Simulation summary

Formula	System	Functional	Remark	Shortest bond length O-O [Å]	Longest bond length O-O [Å]	Height above the adsorbate-free surface's top heavy atom [Å]
α-cristobalite SiO<sub>2</sub>(101) surface with 4.9 single silanol groups per nm²	O atom (in C3H9O4Si; bonded to 2 O) of the adsorbed product of the step O-SiMe2(OMe)* + O3 → O-SiMe(OMe)(OOOMe)* (earlier: SiMe2(OMe)2 binds at O-H and loses OMe as MeOH), coverage 0.61 × 10¹⁴ cm⁻²	r2SCAN+rVV10	the product may have lower forms	1.43	1.45	2.4